Computed values

We ran PBEsol on a neutral Fe interstitial (Feᵢ) in Na₂Fe₂OSe₂ (I4/mmm) (35-site supercell) and found that its density of states within about 0.4 eV of the Fermi level is 0.629 states/eV per atom, its spin polarisation near the Fermi level is -59.42 %, its net spin moment of the cell is 41.52 μB and its largest spin moment on one atom is 3.203 μB.
When a FeCo₂Ni₂(11-20) slab (R3m) (6.1 Å thick layer) is calculated with r2SCAN, the mean distance to the nearest neighbour is 2.356 Å, the distance between the film's outermost nuclei is 5.161 Å and the shortest distance between two atoms is 2.298 Å.
When a Mg₃Ni₂In₂(11-20) slab (R-3m) (11.2 Å thick layer) is calculated with BEEF-vdW, the work function is 4.30 eV.
When a TaRhNiZn(100) slab (I-4m2) (5.8 Å thick layer) is calculated with PBEsol, the work function is 4.60 eV.
When a neutral Ga-on-Y antisite in Y2IrNi3Ga4 (P-4m2) (30-atom cell, from the pure elements) is calculated with LDA (remark: doubtful: it includes the strain energy of another functional's geometry), the formation energy is 3.24 eV.
We ran GAM on a Co₂NiAg(110) slab (P4mm) (3.7 Å thick layer) and found that its density of states within about 0.2 eV of the Fermi level is 1.179 states/eV per atom, its spin polarisation near the Fermi level is -73.11 % and its largest spin moment on one atom is 1.945 μB.
We ran OFR2 on TaNb₃Fe₁₂ (Im-3m) and found that its magnetic moment is 0.75 μB/atom.
When a Mg₂Pd₄AuBi(11-20) slab (R-3m) (11.3 Å thick layer) is calculated with r2SCAN+SOC (remark: doubtful: it includes the strain energy of another functional's geometry), the surface energy is 0.93 J/m2.